According to HSE06, the (100) surface of Nb₂AgPS₁₀ (C2/c, no. 15) (terminated by S over Ag, from the bulk band edges) has an E_vac − E_CBM of 3.63 eV.

At the r2SCAN level, the (110) surface of SnCaO₂S (P4mm, no. 99) (terminated by half a layer of O over CaSnS, from the bulk band edges) shows an E_vac − E_CBM of 6.01 eV.

According to r2SCAN, the (110) surface of chalcopyrite Ga₀.₅Al₀.₅As (terminated by GaAlAs₂ over GaAlAs₂, from the bulk band edges) has an E_vac − E_CBM of 3.58 eV.

At the HSE06 level, the (100) surface of BaMg₂F₆ (barium magnesium fluoride) (P4/mmm, no. 123) (terminated by BaF₂ over Mg₂F₄, from the bulk band edges) shows an E_vac − E_CBM of -0.99 eV.

At the HSE06 level, the (110) surface of MgMn2O4 (Cm) (ending in half a plane of Mn over Mg, from the bulk band edges) shows an E_vac − E_CBM of 2.37 eV.

At the r²SCAN+rVV10 level, the (10-10) surface of MgHgSe2 (P3m1) (ending in MgSe over HgSe, from the bulk band edges) shows an E_vac − E_CBM of 5.01 eV.

At the HSE06 level, the (110) surface of Mg(NO3)2 (Pa-3) (ending in half a plane of O over half a plane of O and NO, from the bulk band edges) shows an E_vac − E_CBM of 3.56 eV.

At the HSE06 level, the (110) surface of CsSH (I4/m) (ending in H over Cs2S2, from the bulk band edges) shows an E_vac − E_CBM of 0.43 eV.

At the r²SCAN+U level, the (010) surface of AlMnTeO₆ (C2/c, no. 15) (terminated by Al over 2 O and TeO₂, from the bulk band edges) shows an E_vac − E_CBM of 5.77 eV.

According to HSE06, the (210) surface of ordered Ga₀.₇₅Al₀.₂₅Sb (P4̄3m, no. 215) (terminated by half a layer of Sb over 2 Ga, from the bulk band edges) has an E_vac − E_CBM of 3.68 eV.

At the HSE06 level, the (11-1) surface of VSbO5 (C2/c) (ending in half a plane of Sb over O, from the bulk band edges) shows an E_vac − E_CBM of 4.64 eV.

According to r2SCAN, the (010) surface of ZrBaSi₂O₇ (P2₁/c, no. 14) (terminated by Zr over Ba, from the bulk band edges) has an E_vac − E_CBM of -0.19 eV.